Calculated properties

Hf$_{2}$ZrWC$_{4}$ in C2/m, #12, (010) slab, 8.0 Å slab
functional: PBEsol
surface energy γ: 3.3 J m-2

SnCuO$_{2}$ in P4mm, #99
functional: rVV10
mean atomic volume: 16 Å³/atom